Computed values

Compound & Space group & Theory & C$_{abs}$/V of a small sphere in water (400–700 nm) [μm²/μm³] & C$_{abs}$/V of a small sphere in water (700–1350 nm) [μm²/μm³] \\
\hline
Ta$_4$GaGe & P4/mcc & DFT (r2SCAN) & 11 & 5.2 \\
La$_2$Ir$_4$CuGe$_3$ & P$\bar{4}$m2 & DFT (r2SCAN) & 15 & 4.4 \\